DFT results

## ZrBaSb₂O₈ (space group P-3m1)
r2SCAN results
effective mass of electrons: 0.49 m₀

## Zn₃IrSc₄ (space group P4/mmm)
BEEF-vdW results
average volume per atom: 18.3 Å³/atom

## CdIrSr₂ (space group Cm), +2.25% biaxial (001) strain at constant perpendicular cell length
r2SCAN results
electronic DOS in a window of about ±0.2 eV centered on the Fermi energy: 0.686 states/eV per atom
average electron speed at the Fermi level: 4.241 10⁵ m/s
E(ε) − E(0): 12.37 meV/atom
mean biaxial stress (tension positive): 2.328 GPa

## VLa₂CdO₆ (space group R-3)
HSE06 results
total magnetic moment per atom: 0.10 μB/atom